Simulation summary

initially bare Mo(110), after adsorbing 4.8 H per nm², 0.84 nm² cell
functional: r²SCAN+rVV10
no. of broken back bonds (whole cell): 0.0

amorphous In-Ga-Zn-O (In:Ga:Zn = 2:1:1), O atom (bonded to 3 In; 3.65 Å from the defect) at interstitial H (charge -1; as a hydroxyl; nearest metals Ga at 2.4 Å, Zn at 2.6 Å, Ga at 2.6 Å, Ga at 2.6 Å and In at 2.9 Å)
functional: HSE06 on r²SCAN geometries
remark: such values missed their lab check; a learned potential made the glass; the structure isn't a minimum in HSE06; metals trap two of the electrons, and in HSE06 such forms are almost never as stable as charge +1; includes a lasting rearrangement of the glass
C_Q (e²qQ/h) of ¹⁷O: 5.14 MHz

Si dangling bond back-bonded to three C atoms near the Al₂O₃/4H-SiC(0001) interface, 0.9 Å into the 4H-SiC from interface 1, the Si face, (0001), of 4H-SiC against Al2O3, total charge +1, reaction: Si-H + H on an anion → bare Si + H2
functional: r²SCAN
remark: one path at one site in one model; the end was held apart, and is no minimum; the H2 is bound to the site; the same calculation in HSE06 missed its lab check
energy of the final state relative to the neutral dangling bond alone, H2 in the gas and a hole at the valence edge of 4H-SiC: -1.01 eV

the reaction CHCHCCH* → CHCHCC* + H* on Ru(10-15)
functional: harmonic transition-state theory on RPBE//rev-vdW-DF2
log₁₀ of the forward rate constant k_f (s⁻¹) at 200 °C: 9.6
log₁₀ of the forward rate constant k_f (s⁻¹) at 300 °C: 10.3
log₁₀ of the forward rate constant k_f (s⁻¹) at 400 °C: 10.7
log10 of the backward rate constant in site⁻¹ s⁻¹ at 300 °C and unit coverages: 6.2